* tetragonal La2 Rh3 Si4 Zn1 in P-4m2, gold at the rhodium position (AuRh) (5-fold site), on 1 of 12 sublattice sites: HSE06 density of states within about 0.4 eV of the Fermi energy 0.427 states/eV per atom
* MgHf4Zr5 in P4/mmm, neutral Hf vacancy (site 2 of 2), 40-atom cell: r2SCAN+SOC density of states within about 0.4 eV of the Fermi energy 1.181 states/eV per atom
* Sr7Au3 in P63mc, Ba substituting for Sr (site 1 of 3), 3.57% Ba: r²SCAN density of states within about 0.4 eV of the Fermi energy 0.792 states/eV per atom
* ZrSi2 in C2/c, Bi substituting for Si (next to 4 Si and 4 Zr), 1 in 20: HSE06 density of states within about 0.4 eV of the Fermi energy 0.276 states/eV per atom
* monoclinic Hf3 Mo1 V8 in Cm: HSE06 density of states within about 0.4 eV of the Fermi energy 1.277 states/eV per atom
* tetragonal Cr5 Mo4 in I4/mmm, neutral molybdenum vacancy (VMo), 27 atoms per supercell: SG4 density of states within about 0.4 eV of the Fermi energy 0.846 states/eV per atom
* TiMn2Pt in P4/mmm, Mo substituting for Ti, 1 in 8: r²SCAN density of states within about 0.4 eV of the Fermi energy 0.911 states/eV per atom, spin polarisation near the Fermi level 2.99 %, net spin magnetization integrated over the cell 1.834 μ_B, maximum site-projected spin moment 3.790 μ_B
* hexagonal Hf2 S1 in P6_3/mmc, palladium at the hafnium position (PdHf), x_Pd = 6.25%: rev-vdW-DF2 density of states within about 0.4 eV of the Fermi energy 0.453 states/eV per atom
* hexagonal Ga3 Pu1 in P6_3/mmc, lead at the gallium position (PbGa), on 1 of 18 sublattice sites: MS1 (remark: not the ground state) density of states within about 0.4 eV of the Fermi energy 1.744 states/eV per atom, spin polarisation near the Fermi level 77.50 %, net spin magnetization integrated over the cell 32.29 μ_B, maximum site-projected spin moment 5.155 μ_B
* TiMo3S5Se3 in Cm, Sb substituting for Se (site 2 of 3), 1 in 6: HSE12s density of states within about 0.4 eV of the Fermi energy 0.374 states/eV per atom
* monoclinic B2 Mo1 Ni1 in P2_1/m, neutral carbon in an interstitial position (C_i), 32 atoms per supercell: HSE06 density of states within about 0.4 eV of the Fermi energy 0.224 states/eV per atom
* orthorhombic Ba2 Ga4 Pd3 Sn1 in C222, zinc at the gallium position (ZnGa) (site 1 of 3), on 1 of 12 sublattice sites: HSEsol (remark: doubtful: a reported test of magnetic order or of stability may not show what is said of it) density of states within about 0.4 eV of the Fermi energy 0.421 states/eV per atom